First-principles data

β-Si3N4 in P63/m, Ag on Si's site, net spin 4 μB at charge +1 and 3 μB at charge 0; DFT-r2SCAN (remark: the spin is unsure; one charge would lose its carrier to a band; such values missed their lab check); effective phonon energy (charge +1, along the +1/0 configuration coordinate): 24 meV; relaxation energy (charge 0, from the geometry of charge +1): 0.31 eV; Huang Rhys factor (charge 0, from the geometry of charge +1): 4.9; effective phonon energy (charge 0, along the +1/0 configuration coordinate): 32 meV; emission width at 0 K (electron capture at charge +1): 0.42 eV
gas-phase reaction SnHCl3 → SnCl3 + H; a collision-limit estimate on ωB97M-V//PBE0-D3(BJ) (remark: not checked against measurements); log10 of an upper bound on the high-pressure rate constant in s⁻¹ (200 °C): -15.4; log10 of an upper bound on the high-pressure rate constant in s⁻¹ (300 °C): -9.8; log10 of an upper bound on the high-pressure rate constant in s⁻¹ (400 °C): -5.9
amorphous SiO2 with 4.1 OH per nm², reaction acetone → C3H6O* (in which the surface's O-Si bond parts), 1.45 nm² cell; ωB97M-V//r2SCAN+rVV10 (remark: not checked against measurements; one patch of a glass that a learned potential made; the slab has a lower form); reaction energy (from the separated reactants to the adsorbed products): -1.32 eV
L10 CuAu in P4/mmm; RPBE (remark: not checked against measurements; the lattice has imaginary phonons at 295 K in one or more functionals); ballistic conductance per area (across the (001) plane): 0.837 ×10¹⁵ S/m²; ballistic conductance per area (across the (100) plane): 0.955 ×10¹⁵ S/m²; ballistic conductance per area (across the (110) plane): 0.902 ×10¹⁵ S/m²; ballistic conductance per area (across the (101) plane): 0.880 ×10¹⁵ S/m²; ballistic conductance per area (across the (111) plane): 0.921 ×10¹⁵ S/m²; ballistic conductance per area (mean over all planes): 0.902 ×10¹⁵ S/m²
short-circuited Ta(110)/HfO2(001)/Ta(110) capacitor with a polar Pca2_1 film, t = 8 cation planes, Ta (bcc) strained to film, abrupt, single-domain, P relative to Fm-3m fluorite; PBEsol on r2SCAN+rVV10 geometries (remark: the same calculation in r2SCAN+rVV10 missed its lab check; includes any change in the interface's bonding); change in the electron barrier on polarization switching (pointing away from the electrode minus toward it): -0.45 eV
one Mo atom on suspended single-layer 1T-TiS2 with a closest-spaced pair of V_S, one per face; RPBE on r2SCAN+rVV10 geometries (remark: the same calculation in r2SCAN+rVV10 missed its lab check; the empty opening is metastable); energy relative to the free atom (at the transition state for passing through): -2.29 eV; energy relative to an adatom on the pristine sheet (at the transition state for passing through): 1.68 eV
the reaction SiH2N(C(CH3)(NCH3))(CH3)* → Me-amd* + SiH2* on Co/Si-terminated CoSi(100), Me-amd: N,N'-dimethylacetamidinate; RPBE//rev-vdW-DF2 (remark: not checked against measurements); reaction energy (each species adsorbed separately): -0.29 eV
anosovite-type tantalum(V) nitride, argon in an interstitial position, Δμ_i = 0 for all elements, relative to the elemental phases; r2SCAN with HSE06 band edges (remark: a lower state may be missing; not checked against measurements); formation energy with Fermi level in mid gap: 3.69 eV; most stable charge with Fermi level in mid gap: 0.00 e
o-hafnium dioxide in Pca21, silver replacing hafnium, Δμ_i = 0 for all elements, relative to the elemental phases; DFT-HSE06 (remark: a hybrid suits this metal reservoir poorly; not checked against measurements); formation energy with Fermi level at valence band top (charge -3): 19.71 eV
SiBr2Cl(ads) → SiBrCl(ads) + Br(ads) on TiSi(210) (Si termination, b < c < a setting); rev-vdW-DF2; Si-Br distance in the transition state (breaking bond): 3.03 Å; magnitude of the transition state's imaginary frequency (rigid slab): 74 cm-1; net Bader charge on the adsorbate in the transition state: -0.84 e; zero-point correction to the forward barrier: -0.01 eV
aqueous species MoF5(OH)²⁻, octahedral coordination, spin triplet; ωB97M-V/SMD//B3LYP-D4 with no outer waters; intrinsic atomic orbital charge on Mo: 1.86 e; mean intrinsic atomic orbital charge per F ligand: -0.67 e; intrinsic atomic orbital charge on the hydroxide ligand: -0.48 e; intrinsic atomic orbital charge on the most positive H: 0.387 e; spin population on Mo: 1.80
Mo in Im-3m, randomly placed P atoms on Mo sites, 3.0 per 100 lattice sites; r2SCAN on PBEsol geometries; rough share of the projected density of states at the Fermi level (on Mo): 99 %; rough share of the projected density of states at the Fermi level (on P): 1 %
gas-phase reaction Al(CH3CH(CH2)CH3)2Cl → Al(CH3CH(CH2)CH3)2 + Cl; a collision-limit estimate on r2SCAN-D4//PBE0-D3(BJ) with Lindemann falloff (remark: not checked against measurements); log10 of an upper bound on the rate constant in s⁻¹ (300 °C, in 100 Pa of N2): -29.4
antipolar o-ZrO2 (010) film (Pbca, freestanding, 6 cation layers thick), bare slab, lateral cell dimensions optimized, areas based on the original cut, indices in the 10.1 × 5.3 × 5.1 Å basis; LDA on r2SCAN+rVV10 geometries (remark: not checked against measurements); surface energy (mean of both faces): 1.82 J/m2; energy relative to the bulk monoclinic (P21/c) phase: 512.1 meV per cation; energy of the crystal that it was cut from relative to the bulk monoclinic (P21/c) phase: 26.4 meV per cation; magnitude of the difference between its faces' vacuum levels: 0.00 eV
gas-phase dissociative electron attachment e⁻ + NbF4(NHMe) → NbF4⁻ + NHMe; B2GP-PLYP-D3(BJ)//ωB97X-D3(BJ) (remark: not checked against measurements); thermochemical threshold energy at 0 K: 1.83 eV
AlB2-type tantalum diboride in P6/mmm; r2SCAN+SOC (remark: not checked against measurements; the phonons aren't converged); product ρλ of resistivity and mean free path (constant mean free path, along a): 6.12 ×10⁻¹⁶ Ω m²; product ρλ of resistivity and mean free path (constant mean free path, along c): 5.62 ×10⁻¹⁶ Ω m²; product ρλ of resistivity and mean free path (constant mean free path, averaged over directions): 5.95 ×10⁻¹⁶ Ω m²
LaRh in Cmcm, structure optimized with r2SCAN, axes chosen so that b > c > a; DFT-HSE06; ballistic conductance per area (across the (111) plane): 0.269 ×10¹⁵ S/m²
slab model of the tetragonal Hf0.5Zr0.5O2 (112) surface (P42/nmc, free-standing, 8 cation layers), indexed using lattice parameters 3.6, 3.6 and 5.2 Å, Hf planes alternating with Zr planes, 1 O-to-NH exchange(s) per 37 Å² on each of the two surfaces; r2SCAN+rVV10 (remark: not checked against measurements; it may have no barrier to the lower form; sensitive to the arrangement of H; only metastable); change from the bulk in the spacing between cation layers 1 and 2 (counted from the face with the higher vacuum level): -14.8 %; change from the bulk in the spacing between cation layers 2 and 3 (counted from the face with the higher vacuum level): 7.9 %; change from the bulk in the spacing between cation layers 3 and 4 (counted from the face with the higher vacuum level): -1.2 %; change from the bulk in the spacing between cation layers 4 and 5 (counted from the face with the higher vacuum level): -0.1 %; change from the bulk in the spacing between cation layers 5 and 6 (counted from the face with the higher vacuum level): 0.9 %; change from the bulk in the spacing between cation layers 6 and 7 (counted from the face with the higher vacuum level): 4.2 %
wurtzite GaN in P63mc, Co on Ga's site, charge -1, spin 3/2, about C3v symmetry; r2SCAN on HSE06 geometries; net spin on all the Co atoms: 2.56 electrons; net spin on all the Ga atoms: 0.06 electrons; net spin on all the N atoms: 0.38 electrons
Mo_i within the layer of freestanding monolayer MoS2 (2H phase) under a biaxial tensile strain of 4%; DFT-HSE06; most stable charge with Fermi level in mid gap: 0.00 e; highest stable charge: 1 e; lowest stable charge: 0.00 e
uncovered (111) face of platinum, C atom (in C9H9O3Ru; bonded to 3 C and Ru; one of 2 alike) of the adsorbed product of the step Ru(dmbd)(CO)3 → C9H9O3Ru* + H* (Ru(dmbd)(CO)3 dissociates at a C-H bond of one of the diene's methyls; dmbd = 2,3-dimethylbutadiene), areal coverage of 0.94 per square nanometer; PBEsol ΔSCF on r2SCAN+rVV10 geometries (remark: its lab check passed, but had no case like this; the program warned about the relaxation's electronic state; the product may have lower forms); core-level C 1s binding energy (from the Fermi level, calibrated to one measured line): 284.45 eV
O-site Cl in amorphous In-Zn mixed oxide ([In]:[Zn] = 1:1), at an O site originally bonded to Zn at 1.96 Å, In at 2.09 Å, In at 2.14 Å, Zn at 2.22 Å, Fermi level at the conduction band minimum, against ½Cl2 and ½O2; HISS (remark: a learned potential made the glass; not checked against measurements; one site in one model); formation energy (charge +1): 1.32 eV
ZnEt2 adsorbed on bare C54-TiSi2(001), coverage 0.64 per nm², intact; rev-vdW-DF2 (remark: the thin slab distorts; the surface is metastable, as it has a lower form); shortest bond from adsorbate Zn to surface Ti: 2.79 Å
PF2O(ads) → PF2(ads) + O(ads) on the Ru(0001) surface; harmonic transition-state theory on optB88-vdW//rev-vdW-DF2 (remark: the same calculation in rev-vdW-DF2 missed its lab check on barriers); log10 of the forward rate constant in s⁻¹ (200 °C): 0.8; log10 of the forward rate constant in s⁻¹ (300 °C): 2.9; log10 of the forward rate constant in s⁻¹ (400 °C): 4.4; log10 of the backward rate constant in s⁻¹ (300 °C, per site at unit coverages): 0.4
SiMe2(NMe2)2 adsorbed on bare α-Al2O3(0001), molecular adsorption, coverage 0.73 nm⁻²; HSE06-D3//r2SCAN+rVV10 (remark: not checked against measurements; at best metastable, as a reacted form is lower in r2SCAN+rVV10); adsorption energy (negative if bound): -2.74 eV
Cu2O(100) with 5.6 bridging OH per nm² (a model of copper's native oxide), reaction O-H* + Ru(cymene)(chd) → O-Ru(chd)(cymene·H)* (Ru(cymene)(chd) = (1,3-cyclohexadiene)(p-cymene)ruthenium), 1.43 nm² cell; rev-vdW-DF2//r2SCAN+rVV10 (remark: r2SCAN+rVV10 missed its lab check on barriers; a lower path may exist; crowded by its periodic images); activation barrier (from the adsorbed state): 1.86 eV
amorphous indium gallium zinc oxide with an atomic ratio of In:Ga:Zn = 4:2:3, 11 O atoms (those within 4 Å of the defect) at an O vacancy holding one H (charge -1; as H on metal; the missing O was bonded to 2 In and 2 Zn; nearest metals In at 2.1 Å, Zn at 2.2 Å, Zn at 2.3 Å, In at 2.4 Å and In at 2.8 Å); DFT-r2SCAN (remark: not checked against measurements; a learned potential made the glass; it may ionize in a larger cell; metals trap two of the electrons, and in HSE06 such forms are almost never as stable as charge +1; without the cell's charged background, about 0.2 eV higher per unit of positive charge); mean initial-state O 1s binding-energy shift (relative to the same atoms without the defect): 0.05 eV
YAl3N4 in Cm, Mn on Y's site, an ordered alloy; DFT-HSE06 (remark: this method missed its lab check on levels); zero phonon line (hole capture at charge -1): 2.10 eV; relaxation energy (hole capture at charge -1): 0.78 eV; mean phonon energy (hole capture at charge -1): 75 meV; lower bound on the Huang Rhys factor (hole capture at charge -1): 10.4; classical barrier to nonradiative capture (hole capture at charge -1): 0.56 eV; emission peak if radiative (hole capture at charge -1): 1.32 eV
elementary step AlH* → Al* + H* on Al/Ni-terminated NiAl(110); harmonic transition-state theory on r2SCAN+rVV10//rev-vdW-DF2 (remark: the same calculation in rev-vdW-DF2 missed its lab check on barriers); log10 of the forward rate constant in s⁻¹ (200 °C): 6.2; log10 of the forward rate constant in s⁻¹ (300 °C): 7.4; log10 of the forward rate constant in s⁻¹ (400 °C): 8.2; log10 of the backward rate constant in s⁻¹ (300 °C, per site at unit coverages): 10.4
Al(C2H5)3Cl* + ScCl2* → Al(C2H5)2Cl* + Sc(C2H5)Cl2* step on the (111) surface of Al3Sc with mixed Al/Sc termination; optB88-vdW//rev-vdW-DF2 (remark: this method puts whole depositions too far uphill); reaction energy (each species adsorbed separately): -0.76 eV
amorphous indium gallium zinc oxide with an atomic ratio of In:Ga:Zn = 1:3:6, O atom (neighbours Ga at 1.88 Å (which has 4 O), Zn at 2.03 Å (4 O), Zn at 2.04 Å (4 O), Zn at 2.08 Å (3 O); 2.91 Å from the defect) at interstitial H (charge -1; as H on metal; nearest metals Zn at 1.7 Å, Zn at 1.7 Å, Zn at 2.9 Å, Ga at 3.0 Å and Zn at 3.3 Å); DFT-r2SCAN (remark: such values missed their lab check; a learned potential made the glass; usually not the lowest form at this charge; includes a lasting rearrangement of the glass); quadrupole coupling C_Q of ¹⁷O: -2.24 MHz; field-gradient asymmetry η: 0.62
Si dangling bond (backed by two Si and one O) with B in place of the Si near the interface of HfO2/SiO2 on Si(001), 0.6 Å into the silicon from its upper (001) interface with SiO2 (interface 1); DFT-HSE06 (remark: one site in one model; shallow levels aren't counted); stable charge across the gap of Si: 0.00 e